DFT results

HfZrZnAl (I-4m2) was studied in r2SCAN, where its DOS at EF with SOC equals 0.72 per eV per atom and its cohesive energy per atom with spin-orbit coupling (SOC) equals 4.50 eV/atom.